DFT results

With PBEsol ΔSCF on HSE06 geometries, we obtain for an O atom (bonded to 3 Zr at 2.08 to 2.31 Å; 5.2 Å from the defect's centre; 4.5 Å into the amorphous ZrO2 from the interface) at an O vacancy (charge +1; spin moment 1 μB; 1.7 Å into the amorphous ZrO2 from the interface) in a stack of a-ZrO2/a-Al2O3 stack (remark: atoms' shifts narrowly missed their lab check; one small model of the interface; includes a wider rearrangement of the stack; the carrier is trapped on other atoms nearby) an initial-state O 1s CLS vs. the mean line of the defect-free a-ZrO2 interior of 0.29 eV and a screening contribution to the O 1s binding-energy shift with respect to the average inside the a-ZrO2 without the defect of -0.08 eV. Calculations on the bimolecular gas-phase exchange AlH(CH3)2 + Al(C2H5)3 → AlH(C2H5)(CH3) + Al(C2H5)2(CH3) with PW6B95-D3(BJ)//ωB97X-D3(BJ) (remark: not checked against measurements) yield a ΔHr(T = 298 K) of -0.1 kJ mol⁻¹.